Compound  Case  Theory  Remark  ¹⁷O isotropic hyperfine coupling constant [MHz]  Smallest-magnitude principal value of the ¹⁷O hyperfine tensor [MHz]  Intermediate-magnitude ¹⁷O A-tensor principal component [MHz]  ¹⁷O hyperfine coupling Azz (largest-magnitude principal value) [MHz]
amorphous Ga-Zn oxide (Ga:Zn = 1:5)  O atom (neighbours Ga at 1.83 Å (which has 3 O), Zn at 1.99 Å (4 O), Zn at 2.17 Å (5 O), Zn at 2.29 Å (5 O); 2.86 Å from the defect) at an O vacancy (charge +1; the missing O was bonded to 1 Ga and 3 Zn; nearest metals Ga at 1.5 Å, Zn at 1.9 Å, Zn at 2.2 Å, Zn at 2.3 Å and Zn at 3.4 Å)  LAK on r2SCAN geometries  not checked against measurements; a learned potential made the glass; this form is never the stable one in HSE06  -37.9  -24.5  -24.9  -64.3
amorphous InGaZnO₄  O atom (neighbours Ga at 1.85 Å (which has 4 O), Zn at 1.97 Å (4 O), Zn at 1.98 Å (4 O); 6.16 Å from the defect) at an O vacancy holding one H (charge 0; as H on metal; the missing O was bonded to 3 In and 1 Zn; nearest metals In at 2.1 Å, Zn at 2.3 Å, In at 2.5 Å, In at 2.8 Å and Ga at 3.0 Å)  HSE06 on r2SCAN geometries  not checked against measurements; a learned potential made the glass; this form is never the stable one in HSE06  -67.0  -56.3  -56.6  -88.0